Computed values

crystal	symmetry	case	theory	theoretical direct band gap [eV]	measured
scandium sesquisulfide	I41/amd	spin-restricted	r2SCAN+rVV10	1.54	Sc2S3 (Fddd): band gap 2.8 eV